## MgZnO₂ [P3m1], (11-20) slab, 8.2 Å thick film
PET-MAD-S 1.6+D3(BJ) (machine-learned potential) results
E_surf: 1.56 J/m^2

## AuCuSn₂ [P-6m2], (11-20) slab, 8.5 Å thick film
r²SCAN results
remark: doubtful: it includes the strain energy of another functional's geometry
E_surf: 0.79 J/m^2

## WMoGe₂Si₂ [C2/m], (100) slab, 16.0 Å thick film
WC results
remark: doubtful: it includes the strain energy of another functional's geometry
E_surf: 2.06 J/m^2

## stishovite (silica) [P4₂/mnm], (100) slab, 10.5 Å thick film
GGA-PBEsol results
E_surf: 1.31 J/m^2
expt.: SiO2 (phase not stated): mean surface energy 0.307 J/m² (silica)

## orthorhombic ZnGeN2 [Pna21], (100) surface, 13.6 Å film
PBE+U results
remark: doubtful: it includes the strain energy of another functional's geometry
E_surf: 1.63 J/m^2

## NiCu₂Al₄ [R3m], (11-20) slab, 5.5 Å thick film
GGA-PBE results
E_surf: 1.17 J/m^2

## TiTaGe2Si2 [C2], (100) surface, 8.5 Å film
GGA-PBEsol results
E_surf: 1.92 J/m^2

## Pd₂GeSi [Pmn2₁], (100) slab, 3.5 Å thick film
GGA-PBE results
remark: doubtful: it includes the strain energy of another functional's geometry
E_surf: 1.09 J/m^2

## Fe₃Ni₂ [R-3m], (0001) slab, 4.1 Å thick film
MACE-MPA-0 (machine-learned potential) results
E_surf: 2.20 J/m^2

## MgCu₂O₃ [Pmmn], (100) slab, 8.0 Å thick film
LDA results
remark: doubtful: it includes the strain energy of another functional's geometry
E_surf: 1.27 J/m^2

## Zn₂SSe [P3m1], (11-20) slab, 5.8 Å thick film
PET-OMat-S+D3(BJ) (machine-learned potential) results
E_surf: 0.56 J/m^2

## fluorite-type cobalt disilicide [Fm-3m], (111) slab, 12.3 Å thick film
GGA-PBEsol results
E_surf: 1.72 J/m^2

## theta-Al2O3 [C2/m], (100) surface, 5.8 Å film
GGA-PBE results
E_surf: 0.56 J/m^2
expt.: Al2O3 (phase not stated): mean surface energy 0.905 J/m² (polycrystal)

## Li₃Ag [Fm-3m], (110) slab, 6.8 Å thick film
PET-OMat-S (machine-learned potential) results
E_surf: 0.56 J/m^2

## BaPCl [Cc], (010) slab, 4.7 Å thick film
LAK results
remark: doubtful: it includes the strain energy of another functional's geometry
E_surf: 0.24 J/m^2

## CuSe2 [Pa-3], (110) surface, 6.6 Å film
GGA-PBE results
E_surf: 0.33 J/m^2

## CsRbCl2 [P-3m1], (10-10) surface, 8.0 Å film
PET-OMAD-S (machine-learned potential) results
E_surf: 0.15 J/m^2

## alpha-lead dioxide [Pbcn], (100) slab, 10.1 Å thick film
GGA-PBEsol results
E_surf: 1.17 J/m^2

## LaPd2Ge2 [I4/mmm], (100) surface, 4.3 Å film
GGA-PBE results
remark: doubtful: it includes the strain energy of another functional's geometry
E_surf: 1.17 J/m^2

## InAlPAs [Pm], (010) surface, 6.1 Å film
GGA-PBEsol results
E_surf: 0.76 J/m^2

## nickel diarsenide [Fm-3m], (311) slab, 8.8 Å thick film
GGA-PBE results
E_surf: 0.79 J/m^2

## In₂AsSb [P3m1], (11-20) slab, 4.5 Å thick film
GGA-PBE results
E_surf: 0.28 J/m^2

## B1 cadmium oxide, (110) slab, 20.3 Å thick film
GGA-PBEsol results
remark: doubtful: it includes the strain energy of another functional's geometry
E_surf: 1.35 J/m^2
expt.: CdO (Fm-3m): mean surface energy 0.5 J/m² (rough surface enthalpy from heat of dissolution of powder, heat of solution calorimetry)

## InGa₂P₂As [Imm2], (010) slab, 4.0 Å thick film
PBEsol+D3(BJ) results
remark: doubtful: it includes the strain energy of another functional's geometry
E_surf: 0.84 J/m^2

## Ru2HgSi [P4/mmm], (110) surface, 6.2 Å film
PET-OMat-S (machine-learned potential) results
E_surf: 1.42 J/m^2

## CoNiSi₂ [P2₁], (001) slab, 4.4 Å thick film
GGA-PBEsol results
E_surf: 1.60 J/m^2

## pyrite-type SnO2 [Pa-3], (001) surface, 10.2 Å film
MACE-MPA-0 (machine-learned potential) results
E_surf: 1.36 J/m^2

## Si3C [R3m], (11-20) surface, 3.4 Å film
LDA results
remark: doubtful: it includes the strain energy of another functional's geometry
E_surf: 1.00 J/m^2

## InGaTe₂ [R-3m], (11-20) slab, 6.4 Å thick film
GGA-PBE results
E_surf: 0.26 J/m^2

## rutile germanium dioxide [P4₂/mnm], (100) slab, 4.5 Å thick film
RPBE results
remark: doubtful: it includes the strain energy of another functional's geometry
E_surf: 0.48 J/m^2

## Lu₂Al₂GeSi [Imm2], (100) slab, 5.9 Å thick film
GGA-PBE results
remark: doubtful: it includes the strain energy of another functional's geometry
E_surf: 1.09 J/m^2

## zinc-blende gallium phosphide [F-43m], (110) slab, 17.3 Å thick film
CHGNet 0.3.0 (machine-learned potential) results
E_surf: 0.41 J/m^2
expt.: surface energy 1.9 J/m² (zinc-blende, (110) face)